Computed values

orthorhombic ordered Sn$_{0.125}$Si$_{0.375}$Ge$_{0.5}$ (Fmm2), bismuth on the tin site, 1 in 4 / r²SCAN+SOC / substitution energy 1.24 eV